Calculated properties

formula, symmetry, case, method, remark, result
Ag9ZnIn2, P4/mmm, "Au_In, site fraction 1/4", DFT (PBEsol), -, density of states within about 0.4 eV of the Fermi energy 0.286 states/eV per atom
MnCrF5, C2/c, "Al_Mn, site fraction 1/4", r²SCAN+rVV10, -, total spin magnetic moment of the cell 28 Bohr magnetons; highest spin moment of any atom 4.312 Bohr magnetons
Pb2SnS2Te, P3m1, "neutral Te-on-Pb antisite (site 2 of 4), 36-atom cell, from the pure elements", DFT (PBEsol), -, defect formation energy 1.6 eV
rocksalt tin arsenide, Fm-3m, "neutral V_As, 32-atom supercell", r2SCAN meta-GGA, -, average displacement of first-nearest-neighbor atoms away from the defect site 0.044 Å; displacement d_max of the most displaced host atom 0.044 Å
CaNiSi3, I4mm, -, BLYP, -, density of states within about 0.2 eV of the Fermi energy 0.293 states/eV per atom
CaYAgS3, C2/m, "As_S (next to 4 Ag and 2 Y), site fraction 1/18", r2SCAN meta-GGA, -, lattice parameter a 17.38 Å; length of lattice vector b 3.868 Å; lattice parameter c 8.159 Å; average distance from the dopant site to its 6 nearest neighbors 2.653 Å; atomic volume change ΔΩ/Ω0 0.538 %
KRbSnI6, Pc, -, PBEsol+D3(BJ), doubtful, hole eff. mass (directional harmonic avg.) 1.881 m₀
Al4SeS3Te2, Cm, -, r2SCAN meta-GGA, -, hole eff. mass (directional harmonic avg.) 1.728 m₀; Hill shear modulus 22.09 GPa; VRH Young's modulus 53.36 GPa; formation energy referenced to the I41md phases of Al2Se2Te and Al2S2Te 1.290 meV per atom; VRH Poisson's ratio 0.208; longitudinal sound velocity vl (polycrystalline) 4.210 km/s
InGaAlP3, Pm, "Sb_Ga (site 1 of 2), site fraction 1/4", optPBE-vdW, doubtful, substitutional energy 2.4 eV
SrVCoP2, I-4m2, "(100)-oriented surface, 3.8-Å-thick slab", HSE06 hybrid DFT, doubtful, E_vac − E_VBM 4.4 eV
ZrTeS4, Pmn21, "Br_S (site 1 of 4), site fraction 1/16", TASK, doubtful, total spin magnetic moment of the cell 0.042 Bohr magnetons; highest spin moment of any atom 0.026 Bohr magnetons
Zr3Ge2, P4/mbm, "Nb_Zr (4-fold site), site fraction 1/18", r2SCAN meta-GGA, -, substitutional energy 0.4 eV
MoW2FeS4, P-1, -, r2SCAN meta-GGA, -, highest spin moment of any atom 3.343 Bohr magnetons; formation energy referenced to the P-1 phases of Mo3FeS4 and W3FeS4 -7.417 meV per atom; density of states within about 0.4 eV of the Fermi energy 0.288 states/eV per atom; spin polarization P close to the Fermi level -57.65 %
TiTaGe, I4/mmm, -, SOGGA11, -, volume 18 Å^3/atom
Pt2GaSi, P21/m, -, PET-MAD-S 1.6 (machine-learned potential), -, B0 146 GPa
CuAl2-type AgIn2, -, "As_In, site fraction 1/16", MS0, doubtful: it includes the strain energy of another functional's geometry, substitutional energy 0.4 eV